Simulation summary

Task: estimate the r²SCAN result for NaSmRhTaO6 in P21/m (remark: 4f moments left out).
Answer: magnetization M 0.00 Bohr magnetons per atom

Task: estimate the vdW-DF-cx result for LaHBr2 in R3m.
Answer: magnetization M 0.00 Bohr magnetons per atom

Q: What does r2SCAN+rVV10 give for ordered AgTa0.5Nb0.5O3 in R3?
A: The magnetization M is 0.00 Bohr magnetons per atom.

Q: What does r²SCAN give for K3Te4O12 in P4/mmm?
A: The magnetization M is 0.00 Bohr magnetons per atom.

Q: What does r²SCAN give for TaZn2Al in P4/mmm?
A: The magnetization M is 0.00 Bohr magnetons per atom.

Task: estimate the r²SCAN result for CaMgN in C2/m.
Answer: magnetization M 0.03 Bohr magnetons per atom

Task: estimate the r²SCAN result for Hg3CrO6 in P3121.
Answer: magnetization M 0.00 Bohr magnetons per atom

Q: What does r²SCAN give for LuBi3O6 in P21/c?
A: The magnetization M is 0.00 Bohr magnetons per atom.

Q: What does r2SCAN+U give for CeVO4 in I41/amd?
A: The magnetization M is 0.00 Bohr magnetons per atom.

Task: estimate the r²SCAN result for Ca3N2 in R-3c.
Answer: magnetization M 0.00 Bohr magnetons per atom

Q: What does r²SCAN give for Mg2TiO3 in P-1?
A: The magnetization M is 0.00 Bohr magnetons per atom.

Task: estimate the r²SCAN result for KBaBi in P63/mmc.
Answer: magnetization M 0.00 Bohr magnetons per atom

Q: What does r²SCAN give for CuZn in P213?
A: The magnetization M is 0.00 Bohr magnetons per atom.

Q: What does r2SCAN+D4 give for Hg2Se in Cmcm?
A: The magnetization M is 0.00 Bohr magnetons per atom.

Q: What does GGA-PBEsol give for ordered Sn0.75Ge0.25 in Pmn21?
A: The magnetization M is 0.00 Bohr magnetons per atom.

Task: estimate the r2SCANh result for ZnSiSb2 in I-42d.
Answer: magnetization M 0.00 Bohr magnetons per atom

Task: estimate the HSE06+D3 result for Bi2GeS4 in R-3m.
Answer: magnetization M 0.00 Bohr magnetons per atom

Task: estimate the r2SCAN+U result for Fe2F5 in P-1 (remark: the magnetic order is undecided).
Answer: magnetization M 0.00 Bohr magnetons per atom

Q: What does r²SCAN give for PdIBr in I-4?
A: The magnetization M is 0.00 Bohr magnetons per atom.

Task: estimate the r²SCAN result for C10H2F3 in Amm2.
Answer: magnetization M 0.00 Bohr magnetons per atom

Task: estimate the r²SCAN result for Ir3Sn2Bi in P-62m.
Answer: magnetization M 0.00 Bohr magnetons per atom

Q: What does r²SCAN give for ordered Na0.5Li0.5C6 in Pmmm?
A: The magnetization M is 0.00 Bohr magnetons per atom.

Task: estimate the r²SCAN result for Mo2Be2C3 in R-3m.
Answer: magnetization M 0.00 Bohr magnetons per atom

Q: What does r2SCAN+rVV10 give for AgAuSiSe3 in P21/c?
A: The magnetization M is 0.00 Bohr magnetons per atom.